Calculated properties

Crystal	Space group	System	Functional	Remark	Net spin on all the N atoms [electrons]	Net spin on all the Os atoms [electrons]	Net spin on all the Si atoms [electrons]
β-trisilicon tetranitride	No. 176	substitutional Os impurity at the Si site (Os_{Si}), q = +2, S = 1, approx. Cs point group	PBEsol on HSE06 geometries	the ground state is unsure	0.97	0.92	0.11